First-principles data

With PBEsol, we obtain for ordered W0.5Mo0.5Sb in P-6m2 a DOS within ~0.2 eV of EF of 0.522 states/eV per atom and a mean Fermi velocity ⟨vF⟩ of 4.970 10⁵ m/s. Calculations on Cr3Mn3Zn2C2 in P-4m2 ((110) biaxial strain, ε = -0.75%) with r2SCAN+rVV10 yield a DOS within ~0.2 eV of EF of 0.494 states/eV per atom, a degree of spin polarisation around EF of 14.20 % and a maximum local spin moment of 2.680 μB. With r²SCAN, we obtain for MoGe in P2_13 ((001) biaxial strain, ε = +2%) a DOS within ~0.2 eV of EF of 0.730 states/eV per atom. Calculations on Au3Ag3Sn2 in P-6m2 with PBE yield a DOS within ~0.2 eV of EF of 0.282 states/eV per atom. Calculations on TiPdSi2 in P4/mmm (keeping the TiNiSi2 lattice) with PBE yield a DOS within ~0.2 eV of EF of 0.452 states/eV per atom and a mean Fermi velocity ⟨vF⟩ of 4.522 10⁵ m/s. Calculations on Pd5PtGeSi2 in Amm2 (keeping the Pd5NiGeSi2 lattice) with PBE yield a DOS within ~0.2 eV of EF of 0.195 states/eV per atom. With PW91, we obtain for BiTiO3 in Pm-3m a DOS within ~0.2 eV of EF of 0.461 states/eV per atom. With LDA, we obtain for TaMoN in R3m a DOS within ~0.2 eV of EF of 0.577 states/eV per atom and a mean Fermi velocity ⟨vF⟩ of 4.201 10⁵ m/s.